First-principles data

r2SCAN meta-GGA run on Zr6Ni2N [C2/m] finished: ρ_calc = 6.96 g/cm^3, energy above the lowest-energy combination of other phases = 11 meV/atom, E_coh = 6.02 eV/atom, electronic density of states at the Fermi level N(EF) = 0.73 per eV per atom